When the reaction Pt(CH3)3(Cp)* → Pt(CH3)3* + (Cp)* on Si-terminated PtSi(011) (axes b < a < c) precovered with 17.7 Pt per nm² (1.58 nm² cell) is calculated with rev-vdW-DF2 (remark: the barrier may be far too high, as the path may not begin at the reactant's lowest pose; the surface itself rearranges), the Pt-C bond length in the transition state (breaking bond) is 2.54 Å, the abs(ν<sub>imag</sub>) at the TS, rigid slab is 39 cm^-1, the net atomic Bader charges summed over the adsorbate in the transition state is 0.28 e and the ZPE correction to the forward barrier is 0.01 eV.